First-principles data

DFT (r2SCAN) run on low-density a-InGaZnO4 (ρ = 4.75 g/cm³), O atom (bonded to 1 In, 1 Ga and 1 Zn; 3.45 Å from the defect) at interstitial H (charge -1; as a hydroxyl; nearest metals Ga at 2.4 Å, Ga at 2.5 Å, Zn at 2.5 Å, Zn at 3.2 Å and In at 3.4 Å) (remark: such values missed their lab check; a learned potential made the glass; metals trap two of the electrons, and in HSE06 such forms are almost never as stable as charge +1; includes a lasting rearrangement of the glass) finished: C_Q (e²qQ/h) of ¹⁷O = 4.36 MHz, η (EFG) = 0.27